Calculated properties

r2SCAN predicts that a Ni-on-C substitution (NiC) in WC [P-6m2] (remark: not checked against measurements) has a dissolution energy of Ni with bulk Ni and diamond as reference states of 5.68 eV.
PBE0-D3(BJ)//ωB97X-D3(BJ) gives the gas-phase dissociative ionization e⁻ + NiCl2(OMe2) → NiCl2 + Me2O⁺ + 2 e⁻ (remark: not checked against measurements) a minimum energy thermochemically required for the reaction at 0 K of 10.43 eV.